crystal; space group; case; method; extinction ratio of the wire-grid polariser at a wavelength of 365 nm [dB]; 365 nm transmittance as a wire-grid polarizer [%]
CrMnSi2; P21; -; Meep, on r2SCAN; 28.6; 65
Co2AlSi; Fm-3m, #225; -; Meep, on r2SCAN; 26.4; 65
L12 MnPt3; -; -; Meep, on r2SCAN; 30.0; 70
BaLa2O2; I4/mmm; gap: HSE06, wavelength: 365, period: 100, width: 30, height: 150; Meep, on PBEsol; 3.4; 60
ScPd3Sn; Cmcm, #63; -; Meep, on r2SCAN; 31.1; 65
Co13Pt3; P-6m2; -; Meep, on r2SCAN+rVV10; 28.2; 71
rhombohedral Sb2Te3; -; -; Meep, on r2SCAN+D4 with the gap of HSE06; 30.8; 80
Zn2Sn2Sb3As; C2, #5; -; Meep, on r2SCAN with the gap of HSE06; 41.7; 60
Ba2ScO4; I4/mmm; -; Meep, on r2SCAN; 0.0; 96
spinel Co3O4; -; -; Meep, on r2SCAN with the gap of HSE06; 7.7; 84
YIr2P; Pnma, #62; -; Meep, on r2SCAN; 28.9; 65
Sc5Sb4Se; Immm, #71; -; Meep, on r2SCAN; 27.7; 65
HfMnSi; Pnma; -; Meep, on r2SCAN; 27.7; 65
Hf3AlC2 MAX phase; P6_3/mmc, #194; -; Meep, on r2SCAN; 28.6; 65
Mn3Pd20P6; Fm-3m, #225; -; Meep, on r2SCAN; 23.6; 65
C14 TiCr2; P63/mmc; -; Meep, on r2SCAN; 40.3; 65